Experimentally, Cu (Fm-3m) has a shear modulus of 45 GPa (291 K), a Young's modulus of 130 GPa (fcc), a C11 of 168.4 GPa (single crystal, 300 K, adiabatic), a C12 of 121.4 GPa (A1, single crystal, 298 K, adiabatic), a C44 of 75 GPa (from elastic measurements) and a Poisson's ratio of 0.33 (fcc, polycrystal). With PET-OMat-S (machine-learned potential), we obtain for fcc copper a GH of 48.91 GPa, a VRH-averaged elastic modulus E of 131.9 GPa, a C11 of 177.8 GPa, a C12 of 128.8 GPa, a C44 of 77.50 GPa and a Poisson's ratio νH in the Hill approximation of 0.349.